Computed values

Compound & Symmetry & Case & Functional & Remark & Mean electron mass [m_e] \\
\hline
rhombohedral ClCuFH & R3m & -1% biaxial strain in the (0001) plane & r2SCAN+D4 & - & 0.40 \\
YGa4AlN6 & P3m1 & - & PBE & - & 0.19 \\
trigonal S$_{2}$SeZn$_{3}$ & P31m & - & LDA & - & 0.14 \\
monoclinic ordered WS$_{1.25}$Se$_{0.75}$ & Pm & +3% biaxial strain in the (001) plane, other dimensions held & SCAN & - & 0.39 \\
monoclinic O$_{8}$PbSi$_{2}$Sn & Pm & on the lattice of SnGeSi2O8 & TPSS & - & 0.39 \\
1:2 ordered perovskite barium magnesium niobium oxide & - & at 5 GPa & r2SCAN & - & 0.77 \\
trigonal AlGaInN$_{3}$ & P3m1 & -2.25% biaxial strain in the (0001) plane, other dimensions held & LDA & - & 0.15 \\
InGa3Al2N6 & P3m1 & - & PBE & - & 0.18 \\
monoclinic GeO$_{6}$Si$_{2}$ & C2 & - & mBJ & - & 0.64 \\
HfTi3O8 & C2/m & +0.75% shear strain between [100] and [010] & PBEsol & doubtful & 0.91 \\
tetragonal ordered Ge$_{0.5}$Si$_{2.5}$N$_{4}$ & I$\bar{4}$ & - & r2SCAN+D3(BJ)-ATM & - & 0.67 \\
monoclinic N$_{4}$O$_{4}$SbTa$_{3}$ & Cm & - & rSCAN & doubtful & 0.95 \\
orthorhombic HfO$_{6}$PbSrTi & Pmmm & - & mBJ & - & 1.10 \\
tetragonal perovskite potassium niobium oxide & - & - & PBEsol & - & 0.39 \\
CaSnPbCl6 & P312 & -2.4% biaxial strain in the (0001) plane & PBEsol & doubtful & 0.61 \\
tetragonal lutetium oxide chloride & P4/nmm & - & PBEsol & - & 1.25 \\
LaSiGeTaO8 & I-4m2 & +0.75% biaxial strain in the (100) plane & PBEsol & doubtful & 2.01 \\
ZnSn3O4 & P4mm & at 1.5 GPa & LDA & - & 0.50 \\
monoclinic Al$_{2}$Ba$_{3}$O$_{8}$Zr & Cm & on the lattice of Ba3Al2TiO8 & PBE+U & - & 0.81 \\
monoclinic GaN$_{2}$Y & Cm & - & PBEsol & - & 0.23 \\
tetragonal Cl$_{6}$Cs$_{2}$GeSn & P4/mmm & - & WC & doubtful: the gap is so narrow that the bands may be inverted & 0.11 \\
orthorhombic potassium aurate(III) & Cmcm & -1% uniaxial strain along [001] & PBE & doubtful: the k-points may have missed a band edge, or a crossing of bands & 1.25 \\
trigonal Cd$_{3}$HgTe$_{6}$Zn$_{2}$ & P3m1 & at 3 GPa & PBEsol & - & 0.05 \\
orthorhombic Al$_{2}$N$_{4}$ScY & Pmm2 & -1.5% uniaxial strain along [100] & r2SCAN+rVV10 & - & 0.36 \\